DFT results

OFR2 run on Ca2Au3Ga in Pmm2 (remark: doubtful) finished: average DOS within approximately ±0.2 eV of the Fermi level = 0.471 states/eV per atom
DFT-r2SCAN run on orthorhombic Pd2Ni4Mg3Sb3 in Imm2 finished: average DOS within approximately ±0.4 eV of the Fermi level = 0.404 states/eV per atom, highest Γ-point phonon frequency of the simulation cell = 280.4 cm-1, ΔH_mix relative to MgPd2Sb (Fm-3m) and MgNi2Sb (Fm-3m) = 26.25 meV atom⁻¹
DFT-r2SCAN run on Au in R-3m finished: (ρλ)_c = 9.016 10⁻¹⁶ Ω m²
PET-MAD-S 1.6+D3(BJ) (machine-learned potential) run on triclinic SiGeTe2I2 in P-1 finished: atomic volume = 36 Å^3/atom